{"compound": "solid Al2Mg(acac)4(OiPr)4", "system": "molecular crystal, space group Ccce, 2 formula units per primitive cell", "method": "rev-vdW-DF2", "remark": "this method missed its lab check on differences between like compounds; this functional's sublimation energies depend on the pseudopotentials", "static energy of sublimation ΔE_sub, phonons and molecular vibrations excluded [kJ/mol]": 191.1, "sublimation enthalpy ΔH_sub at 298 K [kJ/mol]": 188.7, "energy cost of breaking up the lattice into free molecules without geometry relaxation [kJ/mol]": 200.2, "ΔE_relax (isolated molecule, crystal geometry → optimized geometry) [kJ/mol]": -9.1}
{"compound": "solid FeMn2(CO)14", "system": "molecular crystal, space group C2/m, 2 formula units per primitive cell", "method": "r2SCAN-D4//rev-vdW-DF2", "remark": "the same calculation in rev-vdW-DF2 missed its lab check on differences between like compounds", "static energy of sublimation ΔE_sub, phonons and molecular vibrations excluded [kJ/mol]": 110.5, "sublimation enthalpy ΔH_sub at 298 K [kJ/mol]": 105.7, "van der Waals (D4) contribution to the static-lattice sublimation energy [kJ/mol]": 75.6}